[TPSS] AlBN2 in R3m, neutral V_Al, 64-atom cell: net spin moment of the cell = 3 μB, largest spin moment on one atom = 0.578 μB
[PET-OMAD-S (machine-learned potential)] TaW3S2Se6 in P-6m2, As substituting for Se (site 1 of 3), 1 in 18 (remark: doubtful: it includes the strain energy of another functional's geometry): substitution energy = 1.52 eV
[SevenNet-0 (machine-learned potential)] MgHf2C in R-3m: bulk modulus = 90 GPa
[HSE06] CoUBa2O6 in Fm-3m: largest spin moment on one atom = 2.651 μB
[MS-B86bl] PtIr8 in I4/mmm, (101) facet, 13.9 Å film: work function = 5.21 eV
[r²SCAN+D4] LuB2C in Pbam: density of states within about 0.4 eV of the Fermi level = 0.167 states/eV per atom
[LDA] PdCo3, (0001)-oriented film, about 8 Å thick: net moment = 1.38 μB/atom
[MS1] SrBaSbI in R3m: mean electron mass = 0.43 m_e
[r2SCAN] LaGa in C2/c: lattice constant a = 4.601 Å, lattice constant b = 11.47 Å, lattice constant c = 4.251 Å
[vdW-DF-cx] PdCa2H4 in I4/mmm (remark: doubtful: it includes the strain energy of another functional's geometry): energy of formation = -0.68 eV/atom
[LDA] ordered ZrS1.75Se0.25, I_S (site 3 of 3) in a sheet, 1 in 21 (remark: doubtful): work function = 5.29 eV
[HSE06] MnGe4Se5 in I4, (110) facet, 12.3 Å film: largest spin moment on one atom = 4.472 μB
[r2SCAN] Sc6GeTe3S2 in C2: transverse speed of sound in a polycrystal = 2.990 km/s, elastic Debye temperature = 352.0 K
[LDA] TaMo3Se7Te in P3m1, P substituting for Te, 1 in 4 (remark: doubtful: it includes the strain energy of another functional's geometry): substitution energy = 0.35 eV
[BEEF-vdW] TiSi in Cmcm, neutral Si vacancy, 24-atom cell: density of states within about 0.4 eV of the Fermi level = 0.622 states/eV per atom
[r2SCAN] PbCdKCsO4 in P2/m: volume = 17.1 Å³/atom